First-principles data

| compound | space group | case | theory | formation energy [eV per atom] |
|---|---|---|---|---|
| orthorhombic Al2Ga2N2PAs | No. 38 | Amm2 order with 50% unlike pairs | PBEsol | -0.4 |